Calculated properties

Y2GeCl8 [C2/m] by r2SCAN+rVV10 => hole mass (at 30° from the normal to the ab plane) 2.3 m_e, hole mass (along b) 2.3 m_e, hole mass (at 10° from [10−1]) 8.8 m_e